crystal	symmetry	case	theory	remark	result
MgZnSe2 (magnesium zinc selenide)	No. 115	carriers: electrons	a thermal average over PBEsol's bands (fitted to HSE06's)	-	electrons' conductivity mass on HSE06's bands 0.182 mₑ
ZnPo	F-43m	-	DFT-HSE06	without spin-orbit coupling	theoretical band gap 0.47 eV
Cu2GeTe2S	No. 9	temperature: 300, grain: 20	r2SCAN+rVV10	without scattering by electrons	lattice thermal conductivity in its best direction at 300 K by the Boltzmann equation in r2SCAN 4.18 W/(m K); mean lattice thermal conductivity with one isotope of each element at 300 K by the Boltzmann equation in r2SCAN 3.43 W/(m K); lattice thermal conductivity along a at 300 K by the Boltzmann equation in r2SCAN 4.06 W/(m K); lattice thermal conductivity along b at 300 K by the Boltzmann equation in r2SCAN 3.47 W/(m K); lattice thermal conductivity along c at 300 K by the Boltzmann equation in r2SCAN 2.53 W/(m K)
CaBi4O9 (calcium bismuth oxide)	No. 13	-	DFT-r2SCAN	-	lattice thermal conductivity along a at 300 K by the Boltzmann equation in r2SCAN 1.48 W/(m K); lattice thermal conductivity along b at 300 K by the Boltzmann equation in r2SCAN 1.38 W/(m K); lattice thermal conductivity along c at 300 K by the Boltzmann equation in r2SCAN 1.81 W/(m K); free path beyond which half of the heat is carried at 300 K by the Boltzmann equation in r2SCAN 19.1 nm; mean lattice thermal conductivity with one isotope of each element at 300 K by the Boltzmann equation in r2SCAN 1.56 W/(m K); share of the heat-carrying phonons' scattering that is by four-phonon collisions at 300 K by the Boltzmann equation in r2SCAN 9.7 %
Bi2Ge3O9	P63/m	-	strained cells' stresses (r2SCAN)	-	longitudinal modulus, as AMSET was given it 96 GPa
HgCu2GeTe3Se	No. 8	-	r2SCAN+rVV10	-	shear modulus 23 GPa; Young's modulus 60 GPa
Nb2Ge (niobium germanide)	No. 62	-	DFT-r2SCAN	-	root-mean-square Fermi velocity 4.43 10⁵ m/s
MgCuAs (magnesium copper arsenide)	No. 129	-	DFT-r2SCAN	-	theoretical least direct gap 0.12 eV
LiGeSbTe3(0001) surface	No. 156	-	r2SCAN+rVV10	-	surface energy 0.40 J/m²
In4BiP3	Amm2	-	r2SCAN+rVV10	-	magnetic moment 0.00 μB per atom
Sr3Mg2Sb4	C2/m	-	r2SCAN+rVV10	-	transmittance of daylight through a film 200 nm thick 3 %; plasmonic quality −ε1/ε2 at 555 nm 0.00; reflectance at 555 nm 36 %; contrast of the reflectance between polarisations at 555 nm 7 points
Sc3Ti5N8 (scandium titanium nitride)	No. 166	-	phonons alone in r2SCAN, at 300 K	-	mean free path of electrons at 300 K in r2SCAN, with any correction for spin-orbit coupling 4.5 nm; phonon-limited resistivity at 300 K 24.46 μΩ cm